## Ga4AlP5 [I-4], (100) surface, 17.4 Å film
DFT-PBE results
E_vac − E_CBM: 3.45 eV

## wurtzite magnesium telluride (11-20), 4.6 Å thick
DFT-r2SCAN results
E_vac − E_CBM: 2.76 eV

## ferroelectric orthorhombic hafnium dioxide (100), 10.5 Å thick
r²SCAN+rVV10 results
E_vac − E_CBM: 2.89 eV
experiment: HfO2 (phase not stated): electron affinity 2.7 eV

## diamond cubic Si [Fd-3m], (001) surface, 6.8 Å film, hydrogen-capped
r²SCAN+rVV10 results
E_vac − E_CBM: 3.57 eV

## orthorhombic ordered Sn0.5Ge0.5N (010) [Ima2, No. 46], 7.7 Å thick
HSE06@PBE results
E_vac − E_CBM: 3.04 eV

## pyrite-type platinum diphosphide (001) [Pa-3, No. 205], 5.7 Å thick
DFT-r2SCAN results
E_vac − E_CBM: 4.97 eV

## In5GaS6, two-dimensional crystal
DFT-r2SCAN results
remark: doubtful
E_vac − E_CBM: 4.38 eV

## beta-thorium(IV) chloride (110), 17.9 Å thick
r²SCAN+rVV10 results
E_vac − E_CBM: 4.45 eV